Calculated properties

According to PET-MAD-S 1.6 (machine-learned potential), Hg2Pb2AsP2Sb [C2, monoclinic] has a bulk modulus of 48 GPa. According to MACE-MPA-0 (machine-learned potential), SrMg2Sb2O8 [R-3, rhombohedral] has a bulk modulus of 40 GPa. At the PBEsol level, CaZrO3 [Cmcm, orthorhombic] shows a bulk modulus of 145 GPa. Experimentally, CaZrO3 (GdFeO3-type perovskite, Pnma) has a bulk modulus of 154 GPa (isothermal, from high-pressure compression). According to PET-OMat-S (machine-learned potential), TiPdSi [P63mc] has a bulk modulus of 143 GPa. According to PET-OMat-S (machine-learned potential), Ca3Ni2O5 [Immm, orthorhombic] has a bulk modulus of 109 GPa. According to EAM (force field), TaNi5 [F-43m, cubic] has a bulk modulus of 158 GPa. At the PBEsol level, Hf4SnC2As [P-6m2] shows a bulk modulus of 163 GPa. At the PBEsol level, SrMgCu2As2 [P-3m1, trigonal] shows a bulk modulus of 71 GPa. At the PBEsol level, CaLaPtCu [P3m1, trigonal] shows a bulk modulus of 66 GPa. According to PBEsol, MgZn7S4Se4 [P3m1] has a bulk modulus of 68 GPa. At the PET-MAD-S 1.6 (machine-learned potential) level, CsHgBrCl2 [P21/m, monoclinic] shows a bulk modulus of 9 GPa. At the rVV10 level, Ge2BiSbTe5 [R3m, rhombohedral] shows a bulk modulus of 31 GPa. According to MACE-MPA-0 (machine-learned potential), CaAl2C2 [P-3m1, trigonal] has a bulk modulus of 124 GPa. According to MACE-MPA-0 (machine-learned potential), CaYPdAg [F-43m, cubic] has a bulk modulus of 56 GPa. According to PBEsol, W3Mo5 [C2, monoclinic] has a bulk modulus of 297 GPa. According to PET-OMAD-S (machine-learned potential), wolframite-type InNbO4 has a bulk modulus of 168 GPa. Measurements on it find a bulk modulus of 179 GPa (wolframite). According to r2SCAN+D3(BJ), Br2ICl [C2/m, monoclinic] has a bulk modulus of 11 GPa. At the PET-MAD-S 1.6+D3(BJ) (machine-learned potential) level, Be2Br3I [Cm, monoclinic] shows a bulk modulus of 10 GPa. According to PET-OMAD-S (machine-learned potential), Ag2ZnGeS2Se2 [Fmm2] has a bulk modulus of 62 GPa. At the LDA level, GaBP2 [P-4m2, tetragonal] shows a bulk modulus of 122 GPa. At the PBEsol level, InPSSe3 [P1, triclinic] shows a bulk modulus of 21 GPa. At the PET-MAD-S 1.6 (machine-learned potential) level, Mg2Ge3S3Se2 [R-3m] shows a bulk modulus of 68 GPa. At the PBEsol level, MgHg2S3 [Cc, monoclinic] shows a bulk modulus of 59 GPa. According to r2SCAN, MoWO6 [P-1] has a bulk modulus of 43 GPa. According to SevenNet-0 (machine-learned potential), Co2Al2Ge [P-3m1, trigonal] has a bulk modulus of 130 GPa. At the PBEsol level, Cs2CaMgSb2 [P-4m2, tetragonal] shows a bulk modulus of 19 GPa. At the PET-OMAD-S (machine-learned potential) level, Ti6PdAu [Pm-3, cubic] shows a bulk modulus of 134 GPa. According to PET-OMat-S (machine-learned potential), TaPt2Ag [P4/mmm, tetragonal] has a bulk modulus of 187 GPa. At the BEEF-vdW level, Li2MgHgN2 [R3m] shows a bulk modulus of 82 GPa. According to MACE-MPA-0 (machine-learned potential), Sr8Co3Ru [Pm-3m] has a bulk modulus of 17 GPa. According to PBEsol, Pd2AlSn3 [Pn-3m, cubic] has a bulk modulus of 98 GPa. According to PET-OMAD-S (machine-learned potential), AgAuSn [R-3m, rhombohedral] has a bulk modulus of 73 GPa.